{"compound": "bare Au(111)", "system": "ordered monolayer of the alcohol C4H10O (R-OH → RO* + ½ H2, R = butyl), 5.49 molecules per nm², 2 per cell", "method": "BEEF-vdW on rev-vdW-DF2 geometries", "remark": "this kind of calculation missed its lab check; such changes were mostly too negative; without the herringbone reconstruction", "change in work function on coating [eV]": -0.46}